amorphous-phase SiO₂, one Xe atom, transition-state structure in the ring of 7 Si and 7 O forming one cell's limiting constriction, whose centre lies 2.19 Å from the nearest atom of the undistorted network, shortest contact 2.71 Å from guest Xe to host O / r2SCAN+rVV10 (remark: a learned potential made the glass) / guest harm. vib. freq. (highest, glass fixed) 170 cm-1 / 2nd highest guest harmonic frequency in the frozen-host approximation 120 cm-1
tBuNH2 adsorbed on bare NiSi(010), in the setting Pnma, whose b is the shortest axis, coverage 0.89 per nm², intact / vdW-DF2 (remark: the thin slab distorts; the surface is metastable, as it has a lower form) / shortest adsorbate–surface N–Si distance 2.03 Å
gaseous SbH2Me / PBE0-D3(BJ) / molecular dipole 0.76 D / energy of the highest occupied molecular orbital -7.03 eV / computed HOMO/LUMO gap, ΔEH-L 6.46 eV / E_ZPVE 130.3 kJ/mol / S°_298 284 J/(mol K) / harmonic frequency of the strongest IR band 1950 cm-1
the aqueous cleavage of the Ga-N bond of Ga(OH)2(H2O)-NHGa(OH)2(H2O) (a cluster model of GaN) by two HF, 3 further explicit waters, etchant at 1 mol/L, its parts already together, a path on which the metal first binds the new group / ωB97M-V/SMD//B3LYP-D4 (remark: this method missed its lab check; the change with temperature is unreliable; rough, as its top isn't a saddle; the metal has fewer neighbors than in many solids, so may react far more easily than its film; the metal may hold too few waters; ωB97M-V's barriers on metals are below measured ones; forms with a further bridge, which can be much lower, were left out) / largest free energy barrier at 80 °C measured from the reactants or any preceding minimum 69.5 kJ/mol / log10 of the reaction rate per bond in 1/s from the Eyring equation at 80 °C with the preassociated etchant complex at 1 M 2.6
Si-terminated C54-TiSi₂(111) with subsurface interstitial O, axes a < b < c, the most weakly bound atom of an adsorbed layer of 4.4 O atoms/nm² (3 per cell), with the others left on the surface, most stable site 2.15 to 4.3 Å deep / rev-vdW-DF2 (remark: this method missed its lab check on pure metals; the clean surface is partly reconstructed) / energy relative to the adsorbed state O* 2.14 eV
indium zinc oxide (amorphous, 1 In per 3 Zn), O atom (bonded to 2 In and 2 Zn; 3.42 Å from the defect) at interstitial H (charge +1; as a hydroxyl; nearest metals Zn at 2.3 Å, In at 2.7 Å, Zn at 2.7 Å, Zn at 2.8 Å and In at 2.8 Å) / LAK on r2SCAN geometries (remark: such values missed their lab check; a learned potential made the glass) / ¹⁷O quadrupolar coupling constant C_Q -2.22 MHz
3-atom In cluster on the bare m-HfO₂(1̄11) surface, unreacted on the surface / r2SCAN+rVV10 (remark: this method missed its lab check; the heaped form may be barely stable, or a saddle) / energy of the heaped or upright form less the flat-lying form 0.69 eV
Si-Si oxidation in the Si(OH)₃-SiH₃ silicon cluster model by H₂O₂(aq), 3 extra explicit H2O, [etchant] = 1 M, multistep oxidation pathway / ωB97M-V/SMD//B3LYP-D4 (remark: this method missed its lab check) / ΔE_elec of the product complex vs. separated reactants -596.2 kJ/mol
gas-phase dissociation InCl3(NHMe2) → InCl2(NHMe2) + Cl / PBE0-D3(BJ)//ωB97X-D3(BJ) (remark: not checked against measurements) / 0 K bond dissociation energy 3.99 eV
In-substituted beta-Ga₂O₃ (C2/m, Ga-site fraction 2.5%, dopant concentration 9.5×10²⁰ cm⁻³), neutral impurity under periodic boundary conditions, site surrounded by 6 O, cell held at the undoped r2SCAN lattice, without spin-orbit coupling / TASK on r2SCAN geometries (remark: not checked against measurements) / CB group velocity divided by that of the pristine host, corrected for supercell folding and taken at the level one electron per impurity atom would reach 1 / retained spectral weight (unfolded conduction band, at the level for 1 electron/dopant) 99 % / fraction of conduction-band weight on indium at the level one electron per dopant would fill to 1.7 % / wavefunction weight of the undoped conduction band on the replaced atom, at the nominal Fermi level for one electron per impurity atom 1.3 %
a single W adatom on monolayer 1T-SnS2, including any reaction with the surface / rev-vdW-DF2 (remark: the same calculation in r2SCAN+rVV10 missed its lab check; it reacts with the surface, and a lower structure may well be missing) / single-atom adsorption strength relative to the gas-phase atom (higher = more strongly bound) 7.40 eV
(2×1) Ge(100) with one hydrogen atom chemisorbed on each atom of the surface dimers, etch step (*Ge)GeF3 + HF(g) + HF(g) → *GeH + GeF4(g) + HF(g) (HF breaking the last Ge-Ge back bond, with a second HF as the proton's relay; once the site has reacted with 2 HF), lateral cell size: 1.28 nm² / HSE06-D3(BJ)//r2SCAN+rVV10 (remark: not checked against measurements) / energy change on co-adsorbing the two unreacted molecules (negative means bound) -0.66 eV / reaction energy E_rxn (separated reactants to separated products, best of the sites sampled) 0.53 eV